Calculated properties

Compound  Symmetry  System  Functional  Remark  Result  observed
tetragonal AlPS4  P-42c  biaxially strained by +1.6% in the (001) plane  r²SCAN  -  calculated bandgap 2.82 eV  -
tetragonal Mg4NSbCl2  I-4m2  -  PET-OMAD-S (machine-learned potential)  -  E_form -0.87 eV atom⁻¹  -
orthorhombic Pb2CGe  Pmn21  -  PET-OMAD-S (machine-learned potential)  -  E_form 0.96 eV atom⁻¹  -
Zn2HfZrO6  P4/mmm  -  r²SCAN  -  V/N 13.4 Å³/atom  -
VSeTe  -  freestanding sheet, uniaxial strain of +1.5% in the sheet plane, transverse to the shortest primitive vector  SevenNet-l3i5 (machine-learned potential)  -  energy difference ΔE with respect to the unstrained lattice 1.189 meV per atom; uniaxial stress (tension positive) 0.741 N/m  -
rhombohedral Li2I3  R-3c  at a pressure of 2 GPa  GGA-PBEsol  -  cell parameter a 7.165 angstrom; unit-cell parameter c 17.86 angstrom; density 4.951 g/cm³; average nearest-neighbor distance ⟨d_NN⟩ 2.766 angstrom; minimum first-shell distance around Li 2.766 angstrom; longest Li bond length in the first coordination shell 3.154 angstrom  -
hexagonal SnSiC2  P-6m2  -  DFT-LDA  -  bulk modulus B 85 GPa  -
zincblende InP  F-43m  biaxially strained by +2% in the (001) plane  HSE  -  calculated bandgap 1.09 eV  unstrained InP (cubic (-43m), F-43m): band gap = 1.35 eV
wurtzite CdSe  -  -  GGA-PBEsol  -  hole effective mass (harmonic mean over directions) 0.167 m_e  hole mass = 0.6 m_e
Pb7SeTe6  C2/m  -  GGA-PBE  doubtful  hole effective mass (harmonic mean over directions) 0.091 m_e  -
tetragonal PbAs2Nb2O9  I4/mmm  -  MACE-MPA-0+D3(BJ) (machine-learned potential)  -  lowest zone-center optical phonon frequency (negative if imaginary) -251.9 1/cm  -
B1 YN  -  -  PET-OMat-S (machine-learned potential)  -  Voigt–Reuss–Hill shear modulus 118.7 GPa; VRH-averaged elastic modulus E 283.2 GPa; C11 304.8 GPa; C12 78.02 GPa; C44 122.4 GPa  -
L12 Ni3Ge  -  -  AM05  -  average v_F 1.620 10⁵ m/s  -
ZrSi3C2Ge2  P3m1  -  GGA-PBE  doubtful: it includes the strain energy of another functional's geometry  E_form 0.05 eV atom⁻¹  -
hexagonal La2BiAlO6  P-6m2  -  GGA-PBE  -  effective mass of electrons 0.59 m_e  -
wurtzite SiGe  P63mc  -  r²SCAN+SOC  -  V/N 21.4 Å³/atom  -